Computed values

KBiS<sub>2</sub> (potassium bismuth sulfide) [R-3m, No. 166], (11-20)-oriented surface, thickness t = 8.2 Å / PBEsol / ionization potential (IP) 4.45 eV
CdTl<sub>2</sub>GeTe<sub>4</sub> [I-42m, No. 121], (100)-oriented surface, thickness t = 12.5 Å / PBEsol / ionization potential (IP) 5.09 eV
NiAs-type magnesium telluride, (10-10)-oriented surface, thickness t = 11.0 Å / PBE / electron affinity (EA) 4.26 eV
TaRe2 [I4/mmm] / PBEsol / formation energy per atom -0.09 eV per atom
Sn<sub>2</sub>GeSeTe<sub>2</sub> [P3m1, No. 156], (11-20)-oriented surface, thickness t = 4.3 Å / revTPSS (remark: doubtful: it includes the strain energy of another functional's geometry) / surface formation energy 0.20 J m⁻²
Sn<sub>2</sub>PbBaO<sub>6</sub> [Fm-3m, No. 225] / LAK / modulus of rigidity (Hill average) 100.7 GPa / Hill Young's modulus E<sub>H</sub> 251.5 GPa
NiClI [R3m, No. 160], atomically thin sheet, 3L / HSE06 (remark: doubtful: the run may have ended in a false, metastable or unconverged electronic or spin state) / net magnetization 0.66 μ_B/atom
MnCaSi [P4/nmm, No. 129], (100)-oriented surface, thickness t = 7.8 Å / PBE / net magnetization 0.70 μ_B/atom
MgCr<sub>2</sub>O<sub>4</sub> (magnesium chromite) [I4<sub>1</sub>/amd, No. 141], neutral Mg monovacancy, calculated in a cell of 28 atoms / PBE / total magnetic moment per cell 0.000 Bohr magnetons / maximum site-projected spin moment 2.639 Bohr magnetons
SnGeO<sub>4</sub> [Cmmm, No. 65], (100)-oriented surface, thickness t = 6.5 Å / RPBE (remark: doubtful: it includes the strain energy of another functional's geometry) / surface formation energy 0.60 J m⁻²
Fe<sub>2</sub>KAs<sub>2</sub> [I4/mmm, No. 139] / PBEsol / volume per atom 18.9 Å^3/atom
CrB4 [Immm] / PBEsol / average DOS within approximately ±0.2 eV of the Fermi level 0.099 states/eV per atom